Computed values

When a random distribution of interstitial carbon in Ru in P6_3/mmc, no. 194 (3.1 for every 100 atomic sites of the perfect crystal) is calculated with DFT-PBEsol, the typical d_NN(C–C) is 5.07 Å, the typical interatomic distance from carbon to the closest ruthenium atom is 1.98 Å and the typical d_NN(Ru–Ru) is 2.60 Å.
When randomly placed C atoms on Si sites in NiSi in Pnma (12.0 per 100 lattice sites, or 24% of the Si sites) is calculated with DFT-PBEsol (remark: many defects may have changed form on relaxing; not fully relaxed), the typical d_NN(C–C) is 3.00 Å, the typical interatomic distance from carbon to the closest silicon atom is 2.60 Å, the typical interatomic distance from carbon to the closest nickel atom is 1.93 Å, the typical d_NN(Si–Si) is 2.60 Å, the typical interatomic distance from silicon to the closest nickel atom is 2.26 Å and the typical d_NN(Ni–Ni) is 2.47 Å.
We ran DFT-PBEsol on randomly distributed C_N substitutional defects in Mo2N in I4_1/amd, no. 141 (concentration 9% on the nitrogen sublattice, 3.1 per 100 sites overall) (remark: the perfect host distorts too; even the perfect host changes shape in PBEsol, so it may not keep this structure) and found that its typical d_NN(C–C) is 4.78 Å, its typical interatomic distance from carbon to the closest nitrogen atom is 2.82 Å, its typical interatomic distance from carbon to the closest molybdenum atom is 2.09 Å, its typical d_NN(N–N) is 2.78 Å, its typical interatomic distance from nitrogen to the closest molybdenum atom is 2.10 Å and its typical d_NN(Mo–Mo) is 2.75 Å.
When randomly placed interstitial C atoms in CuAl2 in I4/mcm (6.2 per 100 lattice sites) is calculated with DFT-PBEsol, the typical d_NN(C–C) is 4.29 Å, the typical interatomic distance from carbon to the closest copper atom is 2.70 Å, the typical interatomic distance from carbon to the closest aluminum atom is 1.96 Å, the typical d_NN(Cu–Cu) is 2.42 Å, the typical interatomic distance from copper to the closest aluminum atom is 2.49 Å and the typical d_NN(Al–Al) is 2.71 Å.